DFT results

* Ag14InSn (space group No. 123), neutral V_Ag (site 1 of 5), supercell of 32 atoms: DFT (PBEsol) DOS near E_F (about ±0.4 eV) 0.293 states/eV per atom
* IrMoV14 (space group No. 123), neutral v_V (site 2 of 5), supercell of 32 atoms: DFT (PBEsol) DOS near E_F (about ±0.4 eV) 1.239 states/eV per atom
* Ir9PdW2 (space group No. 123), Cu_Pd, 1 of 4 replaced: DFT (PBEsol) DOS near E_F (about ±0.4 eV) 0.654 states/eV per atom
* Al3Ca3Ge2Zn (space group No. 189), neutral V_Ca, supercell of 27 atoms: optB86b-vdW DOS near E_F (about ±0.4 eV) 0.280 states/eV per atom